When SnVS3Se (space group P3m1) is calculated with HSE06+D3(BJ), the calculated electronic band gap is 0.00 eV.
When GaCu$_{2}$BTe$_{2}$Se$_{2}$ (space group C2) is calculated with PET-MAD-S 1.6 (machine-learned potential), the mean atomic volume is 21.9 A^3/atom.
When ZnAgY (space group P$\bar{6}$m2) is calculated with PBEsol, the compression modulus is 74 GPa.
We ran BLYP on Na2Bi2O2SSe (space group P4mm) (-1.5% uniaxial strain along [001]) and found that its energy difference ΔE with respect to the unstrained lattice is 1.124 meV atom⁻¹ and its uniaxial tensile stress (negative in compression) is -1.032 GPa.